Calculated properties

Task: estimate the MACE-MPA-0 (machine-learned potential) result for cubic Ca2TaTiO6 in Fm-3m, #225.
Answer: bulk modulus K 180 GPa

Q: What does PET-OMat-S (machine-learned potential) give for PtCuGe2 in Pnnm?
A: The bulk modulus K is 125 GPa.

Task: estimate the DFT (PBE) result for rhombohedral ScInO3 in R32, #155.
Answer: bulk modulus K 163 GPa

Task: estimate the MACE-MPA-0 (machine-learned potential) result for monoclinic NaLiNi2O4 in P2/m, #10.
Answer: bulk modulus K 108 GPa

Q: What does PET-OMAD-S (machine-learned potential) give for cubic HfSn5N8 in F-43m, #216?
A: The bulk modulus K is 184 GPa.

Q: What does PET-OMat-S (machine-learned potential) give for tetragonal MnRu6Al in P4/mmm, #123?
A: The bulk modulus K is 230 GPa.

Task: estimate the DFT (PBEsol) result for cubic MnRh2Lu in Fm-3m, #225 (in the unit cell of MnRh2Ti).
Answer: bulk modulus K 260 GPa

Task: estimate the PET-OMat-S (machine-learned potential) result for monoclinic Rh2NiCu in Cm, #8.
Answer: bulk modulus K 192 GPa

Q: What does PBE+D3 give for β-magnesium silicide?
A: The bulk modulus K is 57 GPa.
When Mg2Si (Fm-3m) is measured, the bulk modulus is 55 GPa (Voigt average from measured stiffnesses).

Q: What does EAM (force field) give for orthorhombic Fe2PtNi in Pmmm, #47?
A: The bulk modulus K is 167 GPa.

Task: estimate the PET-OMat-S+D3(BJ) (machine-learned potential) result for Tl2Ga2SSe3 in P3m1.
Answer: bulk modulus K 28 GPa

Q: What does PET-OMat-S (machine-learned potential) give for tetragonal Li2NiCuO4 in I-4m2, #119?
A: The bulk modulus K is 121 GPa.

Q: What does DFT-LDA give for trigonal InAl2P2As in P3m1, #156?
A: The bulk modulus K is 77 GPa.

Q: What does DFT (PBEsol) give for double perovskite cesium sodium scandium chloride?
A: The bulk modulus K is 23 GPa.

Q: What does DFT (PBEsol) give for fcc iridium in Fm-3m, #225?
A: The bulk modulus K is 391 GPa.
As measured, Ir (Fm-3m) has a bulk modulus of 355 GPa (fcc).

Task: estimate the PET-OMat-S (machine-learned potential) result for AgVTe2 in R-3m (remark: not the ground state).
Answer: bulk modulus K 50 GPa